Computed values

[mTASK] Tl2HSBr, (100) film, about 12 Å thick (on the ordered crystal's own axes), with Cs for the outermost Tl: ionization potential = 4.2 eV
[HSE06+D3] rhombohedral Hf3S3Se2Te (R3), two-dimensional (2D) nanosheet, thickness 1 layer: ionization potential = 5.9 eV